* orthorhombic Fe2 Ni1 W2 (Cmmm, #65): r²SCAN calculated band gap 0.00 eV